cubic BeGeLi$_{2}$ in #216; HSE06 hybrid DFT; calculated band gap: 0.6 eV